Computed values

- AgAu3Pd3 (space group P6_3/m, hexagonal), (0001)-oriented surface, film thickness 11.7 Å: r²SCAN avg. NN distance r_NN 2.795 Å, z_max − z_min of the slab's atomic positions 9.460 Å, shortest interatomic contact 2.775 Å
- MgRhSi2 (space group Cmcm, orthorhombic), (010)-oriented surface, film thickness 4.5 Å: r²SCAN avg. NN distance r_NN 2.542 Å, z_max − z_min of the slab's atomic positions 3.211 Å, shortest interatomic contact 2.461 Å
- Zn3STe2 (space group Imm2), (100) surface, 12.4 Å film: HSE avg. NN distance r_NN 2.425 Å, z_max − z_min of the slab's atomic positions 11.02 Å, shortest interatomic contact 2.272 Å
- Pb3S2Se (space group P2_1/m, monoclinic), (010)-oriented surface, film thickness 6.3 Å: r²SCAN avg. NN distance r_NN 2.676 Å, z_max − z_min of the slab's atomic positions 4.260 Å, shortest interatomic contact 2.508 Å
- Pt2TiZn2 (space group C2/m, monoclinic), (001)-oriented surface, film thickness 4.4 Å: r²SCAN avg. NN distance r_NN 2.642 Å, z_max − z_min of the slab's atomic positions 3.406 Å, shortest interatomic contact 2.627 Å
- cobalt diselenide (space group C2/m, monoclinic), (001)-oriented surface, film thickness 8.0 Å: r²SCAN avg. NN distance r_NN 2.298 Å, z_max − z_min of the slab's atomic positions 7.079 Å, shortest interatomic contact 2.214 Å
- CuNi4Sn (space group C2/m, monoclinic), (100)-oriented surface, film thickness 11.5 Å: r²SCAN avg. NN distance r_NN 2.460 Å, z_max − z_min of the slab's atomic positions 9.983 Å, shortest interatomic contact 2.390 Å
- HgBi2 (space group P-3m1), (0001) surface, 10.7 Å film: r²SCAN avg. NN distance r_NN 2.988 Å, z_max − z_min of the slab's atomic positions 8.068 Å, shortest interatomic contact 2.926 Å